According to r2SCAN meta-GGA, a film with its surfaces parallel to the (110) planes of CoFe (thickness ~10 Å, Pd replacing the outermost Fe atoms) has an electronic DOS in a window of about ±0.2 eV centered on the Fermi energy of 0.651 states/eV per atom, a spin polarization near E_F of -59.14 % and a largest atomic spin magnetic moment of 2.996 Bohr magnetons.
At the r2SCAN meta-GGA level, a film with its surfaces parallel to the (11-20) planes of YB2 (thickness ~12 Å, Hf replacing the outermost Y atoms) shows an electronic DOS in a window of about ±0.2 eV centered on the Fermi energy of 0.432 states/eV per atom.